pyrope garnet Mg3Al2Si3O12: calculated and measured properties

Shear modulus. Measurements give 89.6 GPa (pyrope) and 90 GPa (garnet, 298 K). Calculations give 87.2 GPa with rev-vdW-DF2, 88 GPa with PBEsol, 89.1 GPa with BEEF-vdW, 81.7 GPa with PBE, 88.3 GPa with optB86b-vdW, 71.4 GPa with BLYP, 90.7 GPa with PBE0, 76.2 GPa with RPBE, 88.8 GPa with PBE+D3, 90.1 GPa with HSE06, 92.5 GPa with LDA, 86.1 GPa with AM05, 83.6 GPa with rVV10 and 94 GPa with r2SCAN.

Formation energy. Measurements give -1484.9 kcal/mol, or -3.2195 eV/atom (formation enthalpy, 298 K), -6282.1 kJ/mol, or -3.2555 eV/atom (formation enthalpy, pyrope, 298 K), -6292 kJ/mol, or -3.2604 eV/atom (formation enthalpy, pyrope, 298 K) and -6285 kJ/mol, or -3.257 eV/atom (formation enthalpy, pyrope, 298.15 K). Calculations give -3.112 eV/atom with r2SCAN, -3.014 eV/atom with rev-vdW-DF2, -2.818 eV/atom with PBE, -2.917 eV/atom with revTPSS, -3.092 eV/atom with LAK, -2.965 eV/atom with HSE06, -2.927 eV/atom with PBEsol, -3.222 eV/atom with LDA, -2.936 eV/atom with MS2, -2.846 eV/atom with revPBE+D3, -3.177 eV/atom with r²SCAN0, -3.159 eV/atom with r²SCAN+D3, -2.975 eV/atom with PBE0 and -3.139 eV/atom with r²SCANh.

C11. Measurements give 296.2 GPa (pyrope, garnet, single crystal, 298 K), 296 GPa (pyrope, single crystal, 298 K, adiabatic) and 295 GPa (pyrope, garnet, single crystal, 298 K). Calculations give 288 GPa with revPBE+D3, 304 GPa with LDA, 285 GPa with vdW-DF3-opt2, 302 GPa with r2SCAN, 296 GPa with PBE0, 310 GPa with r²SCAN+D3, 285 GPa with PBEsol, 310 GPa with HSEsol, 254 GPa with vdW-DF2, 295 GPa with HSE06, 267 GPa with PBE, 308 GPa with r²SCAN+rVV10, 277 GPa with BEEF-vdW and 286 GPa with revTPSS.